{"formula": "Sc₂Au₃Ag", "sg": "P4mm, no. 99", "xc": "r2SCAN meta-GGA", "(ρλ)_ab [10⁻¹⁶ Ω m²]": 15.61, "c-axis resistivity–mean free path product [10⁻¹⁶ Ω m²]": 25.80, "Voigt-Reuss-Hill Poisson ratio ν_VRH": 0.317}